tetragonal CaCdZnSi2 (I-4m2)
functional: mBEEF
electronic density of states near the Fermi level (within about 0.2 eV): 0.198 states/eV per atom

trigonal Fe2Co (P-3m1), (0001) in-plane biaxial strain of +1.2%
functional: PBEsol
electronic density of states near the Fermi level (within about 0.2 eV): 0.685 states/eV per atom
average Fermi velocity: 3.987 10⁵ m/s
spin polarization near EF: -46.48 %
highest spin moment of any atom: 2.522 Bohr magnetons
magneto-crystalline anisotropy energy per atom (positive values indicate an easy axis): 0.061 meV per atom
magnetocrystalline anisotropy energy density (positive for an easy axis): 0.875 MJ/m³

rhombohedral Ca3BiO6 (R-3), cell parameters taken from Sr3BiO6
functional: PBEsol
electronic density of states near the Fermi level (within about 0.2 eV): 1.407 states/eV per atom

orthorhombic WCoNiCu (Pmmm)
functional: r²SCAN
electronic density of states near the Fermi level (within about 0.2 eV): 1.486 states/eV per atom
average Fermi velocity: 2.275 10⁵ m/s
arithmetic mean of the Voigt and Reuss shear moduli: 46.88 GPa
E_Hill: 132.4 GPa
Poisson's ratio νH in the Hill approximation: 0.412
speed of sound (longitudinal, polycrystalline): 4.966 km s⁻¹

tetragonal Hf2Ir2Co2InSi (P-4m2)
functional: r²SCAN
electronic density of states near the Fermi level (within about 0.2 eV): 0.609 states/eV per atom

HfZr2S3Te3 (Cm), -1.2% biaxial strain in the (001) plane
functional: r2SCAN+D3(BJ)
electronic density of states near the Fermi level (within about 0.2 eV): 0.156 states/eV per atom
strain energy: 2.919 meV per atom
average in-plane normal stress (+ tensile, − compressive): -1.389 GPa

Ni3Cu3Ga2 (Pmmm)
functional: r²SCAN
electronic density of states near the Fermi level (within about 0.2 eV): 0.329 states/eV per atom
arithmetic mean of the Voigt and Reuss shear moduli: 75.40 GPa
E_Hill: 198.3 GPa
Poisson's ratio νH in the Hill approximation: 0.315
speed of sound (longitudinal, polycrystalline): 5.528 km s⁻¹
polycrystalline transverse sound velocity: 2.873 km s⁻¹

NbWGe (P4/nmm), on the lattice of ZrWGe
functional: PBEsol
electronic density of states near the Fermi level (within about 0.2 eV): 0.694 states/eV per atom

orthorhombic La3ScBiSb3 (Amm2), cell parameters taken from La3YBiSb3
functional: r²SCAN
electronic density of states near the Fermi level (within about 0.2 eV): 0.095 states/eV per atom

trigonal K2MgCoH6 (P-3m1), 2.5 GPa
functional: AM05
electronic density of states near the Fermi level (within about 0.2 eV): 0.290 states/eV per atom

NbRu4Ge3 (Pmmm)
functional: v2-sregTM
electronic density of states near the Fermi level (within about 0.2 eV): 0.386 states/eV per atom

Al2B3N3P2 (I-4m2)
functional: rSCAN
electronic density of states near the Fermi level (within about 0.2 eV): 0.218 states/eV per atom

monoclinic Ir2Cu4Al (C2/m)
functional: PBEsol
electronic density of states near the Fermi level (within about 0.2 eV): 0.372 states/eV per atom

monoclinic FeCoPdNi (P2/m)
functional: r²SCAN
electronic density of states near the Fermi level (within about 0.2 eV): 0.686 states/eV per atom
average Fermi velocity: 3.934 10⁵ m/s
spin polarization near EF: -59.33 %
highest spin moment of any atom: 3.081 Bohr magnetons

FeIn2 (Fddd)
functional: optB88-vdW
remark: not the ground state
electronic density of states near the Fermi level (within about 0.2 eV): 0.908 states/eV per atom
spin polarization near EF: -52.11 %
highest spin moment of any atom: 2.146 Bohr magnetons

orthorhombic Zn2Hg3S2Te3 (Imm2), 6 GPa
functional: WC
electronic density of states near the Fermi level (within about 0.2 eV): 0.333 states/eV per atom

orthorhombic Ba2IrAuCd4 (Amm2)
functional: PBEsol
electronic density of states near the Fermi level (within about 0.2 eV): 0.508 states/eV per atom

orthorhombic chromium monoboride, shear strain of +1.5% between the [001] and [100] directions
functional: MGGAC
electronic density of states near the Fermi level (within about 0.2 eV): 0.607 states/eV per atom
average Fermi velocity: 3.564 10⁵ m/s

tetragonal cobalt monotelluride (I4/m)
functional: r²SCAN
electronic density of states near the Fermi level (within about 0.2 eV): 0.724 states/eV per atom
arithmetic mean of the Voigt and Reuss shear moduli: 39.72 GPa
E_Hill: 104.9 GPa
second-order elastic constant C11: 123.4 GPa
second-order elastic constant C12: 86.52 GPa
second-order elastic constant C13: 64.96 GPa

monoclinic Hf2SnTe6 (C2/m), cell parameters taken from Hf2VTe6
functional: rVV10
electronic density of states near the Fermi level (within about 0.2 eV): 0.403 states/eV per atom
arithmetic mean of the Voigt and Reuss shear moduli: 15.05 GPa
E_Hill: 39.84 GPa
Poisson's ratio νH in the Hill approximation: 0.324

cubic Hf3AuN (Pm-3m)
functional: r²SCAN
electronic density of states near the Fermi level (within about 0.2 eV): 0.491 states/eV per atom

orthorhombic InB2Sb3 (Imm2)
functional: r²SCAN
electronic density of states near the Fermi level (within about 0.2 eV): 0.054 states/eV per atom

Nb3Ru4Cu (I4/mmm)
functional: MS1
electronic density of states near the Fermi level (within about 0.2 eV): 0.280 states/eV per atom

tetragonal PuNTe (P4/nmm)
functional: HSE06
electronic density of states near the Fermi level (within about 0.2 eV): 0.354 states/eV per atom
spin polarization near EF: 11.58 %
highest spin moment of any atom: 3.619 Bohr magnetons

orthorhombic TiTaCo4Ni2 (Pmm2), cell parameters taken from TiTaCo4Pt2
functional: LDA
electronic density of states near the Fermi level (within about 0.2 eV): 0.934 states/eV per atom
spin polarization near EF: -50.90 %
highest spin moment of any atom: 0.944 Bohr magnetons
magneto-crystalline anisotropy energy per atom (positive values indicate an easy axis): -0.009 meV per atom
magnetocrystalline anisotropy energy density (positive for an easy axis): -0.112 MJ/m³
local orbital moment on the most magnetic species: 0.037 Bohr magnetons

trigonal In3BN2P2 (P3m1)
functional: TM
electronic density of states near the Fermi level (within about 0.2 eV): 0.107 states/eV per atom

hexagonal CsZrI3 (P6_3/mmc)
functional: PBEsol
electronic density of states near the Fermi level (within about 0.2 eV): 0.620 states/eV per atom

tetragonal Ta2Co (I4/mcm)
functional: HSE12+SOC
electronic density of states near the Fermi level (within about 0.2 eV): 0.507 states/eV per atom

tetragonal Nd2InGa (P4/mmm)
functional: r²SCAN
remark: doubtful
electronic density of states near the Fermi level (within about 0.2 eV): 3.895 states/eV per atom
average Fermi velocity: 0.836 10⁵ m/s

Ti2Ag3Al3 (Pmmm)
functional: mBEEF
electronic density of states near the Fermi level (within about 0.2 eV): 0.721 states/eV per atom

tetragonal HfAg (P4/nmm), shear strain of +2.25% between the [100] and [001] directions
functional: BLYP
electronic density of states near the Fermi level (within about 0.2 eV): 0.549 states/eV per atom
average Fermi velocity: 4.968 10⁵ m/s
strain energy: 2.259 meV per atom
shear stress: 1.575 GPa

tetragonal Ir2Co3 (I4/mmm)
functional: vdW-DF-cx
electronic density of states near the Fermi level (within about 0.2 eV): 1.184 states/eV per atom
spin polarization near EF: -30.09 %
highest spin moment of any atom: 1.644 Bohr magnetons